Simulation summary

formula  space group  functional  remark  energy of formation [eV per atom]
KNa₂BN₂  I4/mmm, No. 139  r2SCAN meta-GGA  -  -0.69
Y₃TaN₄  Cmmm, No. 65  GGA-PBEsol  -  -1.70
Li2AgIrCl6  P-3m1  SCAN  doubtful: it includes the strain energy of another functional's geometry  -1.08
Mo2TiTe6  R-3  DFT-LDA  -  -0.28
CaMgPd₆  P4/mmm, No. 123  PET-MAD-S 1.6 (machine-learned potential)  -  -0.49
Cs₃AgTe  P6₃/m, No. 176  rev-vdW-DF2  doubtful: it includes the strain energy of another functional's geometry  -0.62
NbNi₂Zn  P4/mmm, No. 123  SCAN  -  -0.21
LaInF6  Fm-3m  PET-MAD-S 1.6 (machine-learned potential)  -  -3.58